Simulation summary

compound  space group  system  method  result
pristine copper (111) substrate  -  surface Cu atom (bonded to 9 Cu, and to Cl and Al of the adsorbate; 0.1 Å above the adsorbate-free surface's top heavy atom; one of 2 alike) beside intact adsorbed AlCl3, surface coverage 1.14 nm⁻²  r²SCAN on r²SCAN+rVV10 geometries  initial-state Bader charge of Cu (no core hole) 0.04 e; Q<sub>Bader</sub> of Cu (final state, incl. core-hole charge) 0.56 e
WSi2  I4/mmm  Cu migration by the vacancy mechanism, on Si's site, paired with a vacancy of Si  r2SCAN  QTAIM charge of Cu in the ground-state configuration -0.16 e; magnetic moment of Cu in the lowest-energy state 0.0 Bohr magnetons; defect relaxation volume in the ground state -1.2 Å3; d<sub>min</sub>(Cu-Si) in the lowest-energy configuration 2.50 angstrom; d<sub>min</sub>(Cu-W) in the lowest-energy configuration 2.63 angstrom